| crystal | symmetry | system | theory | result |
|---|---|---|---|---|
| LiGe2N3 | Cmc2_1 | (1 1 0) face, 9.6-Å-thick slab | PBEsol | ionization potential 5.7 eV |
| ordered InSb0.5As0.5 | P-4m2 | (1 0 0) face, 20.4-Å-thick slab | PBE | surface formation energy 0.4 J m-2 |